Calculated properties

| Compound | Space group | System | Functional | Remark | Result |
|---|---|---|---|---|---|
| dissociation of adsorbed Ta(CH3)3Cl2 into adsorbed Ta(CH3)3Cl and Cl on the Ta-covered, Si-terminated TaSi2(10-12) surface (17.7 Ta nm⁻²) | - | cell cross-section 1.53 nm^2 | rev-vdW-DF2 | this method missed its lab check on clean surfaces' barriers; the surface itself rearranges; it may split as it lands; the layer has a lower arrangement that the search missed; the barrier may be far too high, as the path may not begin at the reactant's lowest pose | activation barrier relative to the adsorbed reactant 0.28 eV |
| HfZrO4 | Pc | tantalum–aluminum defect pair (Ta_Hf–Al_Hf), polar orthorhombic phase, Hf and Zr in alternate (001) planes, charge -1, spin 1/2, about C1 symmetry, nucleus: O with 1 Al at 2.05 Å, 2 Zr at 2.15 to 2.31 Å and 1 Ta at 2.26 Å, 2.26 Å from the atom with the most spin | DD-PBE0 on HSE06 geometries | - | ¹⁷O Fermi contact term -0.33 MHz; anisotropic ¹⁷O hyperfine coupling constant b (A∥ = a + 2b) -4.14 MHz; eQV_zz/h at the ¹⁷O nucleus -1.30 MHz; spin density integrated over the atom's Voronoi cell 0.037 electrons |
| (111)-oriented SrTiO3/BaZrO3 perovskite superlattice | - | I-4 symmetry, 1/1 cation layers per period, zero-stress geometry, a ≤ b ≤ c in pseudocubic notation, single-domain state at constant strain and 0 K | r2SCAN+rVV10 with PBEsol's Born charges and ε∞ | this method missed its lab check; a very soft mode makes the permittivity uncertain normal to the layers; its symmetry isn't settled; omits the quantum motion that keeps real SrTiO3 non-polar | smallest principal value of the zero-frequency dielectric tensor 82.0; second-largest principal static dielectric constant 156; static dielectric constant κ along the highest-permittivity principal axis 156 |
| a-Ga-Zn-O (cation ratio Ga:Zn = 2:1) | - | O atom (bonded to 2 Ga and 1 Zn; 1.56 Å from the defect) at interstitial H (charge -1; as a hydroxyl; nearest metals Ga at 2.3 Å, Zn at 2.4 Å, Ga at 2.5 Å, Ga at 2.5 Å and Zn at 2.7 Å) | r2SCAN | not checked against measurements; a learned potential made the glass; metals trap two of the electrons; includes a lasting rearrangement of the glass; without the cell's charged background, about 0.2 eV higher per unit of positive charge; with the core hole its sign may differ | initial-state contribution to the O 1s binding energy shift from the average over O atoms in the defect-free film 0.15 eV; O 1s binding energy shift without final-state effects, relative to the same atom in the absence of the defect 0.40 eV |
| a-In-Ga-O (cation ratio In:Ga = 2:1) | - | O atom (bonded to 1 In and 2 Ga at 1.84 to 2.13 Å), defect-free, melt-quenched sample 6 | r2SCAN with semicore states | such values missed their lab check; a learned potential made the glass | ¹⁷O QCC (C_Q) 5.87 MHz |
| the aqueous cleavage of the In-As bond of In(OH)2(H2O)-AsH2 (a cluster model of InAs) by acid hydrolysis with H3O⁺ | - | 6 further explicit waters, etchant at 1 mol/L, hydrolysis | ωB97M-V/SMD//B3LYP-D4 | this method missed its lab check; the metal has fewer neighbors than in many solids, so may react far more easily than its film; the metal may hold too few waters; ωB97M-V's barriers on metals are below measured ones | gas-phase electronic contribution to the activation free energy at 25 °C 144.6 kJ/mol; continuum solvation component of the Gibbs free energy barrier at 25 °C -33.8 kJ/mol; zero-point energy contribution to the Gibbs free energy of activation at 25 °C -18.0 kJ/mol; thermal correction to ΔH‡ at 25 °C (ZPE not included) -1.7 kJ/mol; entropic contribution (−TΔS‡) to the Gibbs free energy of activation at 25 °C 3.6 kJ/mol |
| TiAl | P4/mmm | Ar trapped at a vacancy of Al, 4 Ti and 4 Al around the argon atom | r2SCAN | run without spin, though r2SCAN would give the crystal moments | q_Bader(Ar) -0.38 e; QTAIM atomic basin volume of Ar 16.8 Å3 |
| monoclinic ZrO2 | P2_1/c | hafnium–chlorine defect pair (Hf_Zr–Cl_O), charge 0, spin 1/2, on the O site with 3 Zr at a mean 2.09 Å, about C1 symmetry, nucleus: Zr with 7 O at 2.03 to 2.32 Å, 4.02 Å from the atom with the most spin | DD-PBE0 on HSE06 geometries | not checked against measurements | ⁹¹Zr quadrupole coupling constant C_Q -26.9 MHz |
| baddeleyite-type HfO2 | - | indium–fluorine defect pair (In_Hf–F_O), charge -1, spin 1/2, on the O site with 3 Hf at a mean 2.08 Å, about C1 symmetry, nucleus: F with 2 Hf at 2.09 to 2.18 Å, 1 In at 2.28 Å and 1 O at 2.37 Å, part of the defect, 2.28 Å from the atom with the most spin | HSE06 | this charge is never the stable one; in a test radical the isotropic part was over 25% off the all-electron value | principal value of A(¹⁹F) with the smallest magnitude 643 MHz; principal value of A(¹⁹F) with the second-largest magnitude 645 MHz; largest-magnitude principal value of the ¹⁹F hyperfine tensor 767 MHz; core contribution to the ¹⁹F Fermi-contact hyperfine coupling -14.4 MHz |
| hydroxylated α-Al2O3(0001) (15.3 bridging OH/nm²) | - | band of the O-H stretch of hydrogen-bonded OH bonded to three Al (one mode per cell) at the reacting site after the step O-SiMe3* + Al2Me6 → O-Al2Me5* + SiMe4 (earlier: SiMe3(NMe2) binds at O-H and loses NMe2 as HNMe2), supercell cross-section 1.4 nm² | PBEsol | not checked against measurements; the product may have lower forms; rough, from few k-points | in-plane IR intensity per cell (x + y) 1400 km/mol |
| Si monovacancy in the vicinity of the Si0.5Ge0.5(001)/SiO2 interface with Si0.5Ge0.5 biaxially strained to the Si lattice parameter | - | 7.9 Å deep in Si0.5Ge0.5 from interface 1, site coordinated by 2 Ge and 2 Si | HSE06 | one site in one model; one charge is only metastable; the defect moves or rebonds away from this site; this method missed its lab check; includes rebonding | vertical transition level relative to the valence band maximum of Si0.5Ge0.5, q = -2 → -3 1.18 eV; energy gained by relaxing the defect in charge state -3 from the geometry of charge state -2 0.15 eV; vertical transition level relative to the valence band maximum of Si0.5Ge0.5, q = -3 → -2 0.93 eV; energy gained by relaxing the defect in charge state -2 from the geometry of charge state -3 0.10 eV; ΔQ between the relaxed geometries of charge states -2 and -3 9.5 amu^½ Å |
| gas-phase dissociative ionization e⁻ + MgCp(vinyl) → Mg(vinyl)⁺ + Cp + 2 e⁻ | - | - | CCSD(T)//ωB97X-D3(BJ) | not checked against measurements | thermodynamic threshold energy at 0 K 10.42 eV |
| α-cristobalite SiO2(101) slab bearing 4.9 single silanols (≡Si-OH) per square nanometer of surface | - | band of the C-C stretch of CH3 bonded to C (mixed with the symmetric N-C stretch of CH2 bonded to C and N; rock of CH3 bonded to C; the 2nd highest in wavenumber of 3 such; one mode per cell) at the reacting site after the step O-H* + SiMe3(NEt2) → O-SiMe2(NEt2)* + CH4, supercell cross-section 1.6 nm² | rev-vdW-DF2 | the product may have lower forms | average interatomic distance in the bonds that stretch 1.526 angstrom |
| C substituting for Si at the coincidence interface of tetragonal WSi2(110) with N-terminated TiN(111) | - | one solute atom per 0.71 nm², matched at 4:9 surface cells, rotated by 0.2°, TiN strained by 1.2% and 0.4% | PBEsol | the same calculation in r2SCAN missed its lab check; an idealized interface, with no sites tried inside the TiN; the fracture surfaces are metastable | change in ideal work of separation per segregant atom, Rice-Wang thermodynamic model, segregant on the TiN fracture surface (negative if embrittling) 0.39 eV |
| MgAl2O4 in the amorphous state | - | one N2 molecule | r2SCAN on r2SCAN+rVV10 geometries | not checked against measurements; a learned potential made the glass; in some cells a lower path may be missing, or the gas is partly an ion, which semilocal DFT favours, or what the saddle joins is unconfirmed, or the top is approximate, as no saddle converged | median migration energy E_m of 5 model cells (deepest site to the peak of the lowest-barrier path across the glass) 2.90 eV |
| amorphous multicomponent oxide with In, Ga and Zn cations in a mole ratio of 5:1:6 | - | Zn atom (bonded to 4 O; 2.63 Å from the defect) at interstitial H (charge -1; as H on metal; nearest metals In at 1.8 Å, Ga at 2.2 Å, Zn at 2.6 Å, Zn at 2.7 Å and Ga at 2.9 Å) | r2SCAN | not checked against measurements; a learned potential made the glass; usually not the lowest form at this charge; without the cell's charged background, about 0.2 eV higher per unit of positive charge; with the core hole its sign may differ | initial-state contribution to the Zn 1s binding energy shift from the average over Zn atoms in the defect-free film -0.12 eV; Zn 1s binding energy shift without final-state effects, relative to the same atom in the absence of the defect -0.04 eV |
| VN | P-6m2 | Pd migration by the vacancy mechanism, on V's site, paired with a vacancy of V, rich limits set by the pure elements or spontaneous vacancies, ignoring other compounds | PBEsol on r2SCAN geometries | the same calculation in r2SCAN missed its lab check; a structure wasn't relaxed in its final electronic state; diffusion in real samples may be far faster | activation energy for diffusion including vacancy formation in the vanadium-rich limit 7.22 eV; activation energy for diffusion including vacancy formation in the nitrogen-rich limit 4.46 eV |
| t-Hf0.5Zr0.5O2:Na (P42/nmc) with 6.25% Na on the cation sublattice and 4.69% charge-compensating V_O on the O sublattice | - | zero pressure, one Hf15Zr15Na2O61 SQS | HSE06 | not checked against measurements; the tetragonal cell is distorted, and is tetragonal only on average | mean optical dielectric constant 4.42 |
| amorphous Al2O3 film on a β-Ga2O3(-201) substrate | - | Ga atom (bonded to 5 O at 1.95 to 2.23 Å and 1 Ga at 2.61 Å; 1.9 Å from the defect's centre; 2.1 Å into the β-Ga2O3 from the interface) at an O vacancy (charge 0; 0.8 Å into the β-Ga2O3 from the interface) in a stack | r2SCAN ΔSCF on HSE06 geometries | atoms' shifts narrowly missed their lab check; one small model of the interface; the glass has partly ordered | ΔBE (Ga 2p, same atom, with defect minus without) -0.27 eV |
| Ga_Si near the SiO2/GaN polar-face interfaces | - | 1.3 Å inside the a-SiO2 layer, measured from interface 2 with the N-face (000-1) of GaN, site bonded to 1 N atoms and 3 O atoms | HISS | one site in one model; a metastable level in HSE06; the same calculation in HSE06 missed its lab check | trap energy E_T − E_V for the 0/-1 transition, with respect to the GaN valence band 0.87 eV |
| cubic Y2O3 | - | zinc atom occupying an yttrium lattice site (Zn_Y), charge 0, spin 1/2, on the Y site with 6 O at a mean 2.28 Å, about C1 symmetry, nucleus: Zn with 4 O at 2.00 to 2.21 Å, part of the defect, 2.86 Å from the atom with the most spin | HSE06 | a lower, rearranged state exists | spin density integrated over the atom's Voronoi cell -0.003 electrons; spin-up minus spin-down s occupation in the atom's PAW sphere -0.003 electrons; integrated p spin density inside the atomic PAW sphere -0.003 electrons; atomic d spin population ρ_d (PAW sphere) 0.005 electrons |
| amorphous InGaZnO4 | - | reaction In-O + HCl → In-Cl + H-O of one molecule with one In-O bond, at one 2.09 Å bond picked for a low transition state and for a low product, with the attacked In bonded to 5 O, and the leaving O to 1 Zn and 2 In at angles of 93° and 132° to the bond | r2SCAN+rVV10 | a learned potential made the glass; other bonds change too; the molecule falls apart with no barrier; includes a lasting rearrangement of the glass | zero-point energy correction to the reaction energy (relative to the free gas and the empty glass) 0.17 eV |
| V_O near the orthorhombic Hf0.5Zr0.5O2(100)/amorphous Al2O3 interface | - | interface 2 + 2.1 Å into o-Hf0.5Zr0.5O2, 1 hafnium + 2 zirconium neighbours | TASK | one site in one model; a metastable level in HSE06; the same calculation in HSE06 missed its lab check | ε(0/-1) − E_VBM (orthorhombic Hf0.5Zr0.5O2) 4.75 eV; ε(-1/-2) − E_VBM (orthorhombic Hf0.5Zr0.5O2) 4.72 eV |
| diffusion of the Cu self-interstitial along the coincidence interface of Al-terminated θ-CuAl2(001) with N-terminated WC-type TaN(0001) | - | 3:15 coincidence cell, rotation angle 15°, TaN strained by 0.1% and -3.7% | PBEsol | the same calculation in r2SCAN missed its lab check; an idealized interface | energy change on moving the defect from bulk CuAl2 to the boundary (negative if energetically favourable) -1.28 eV |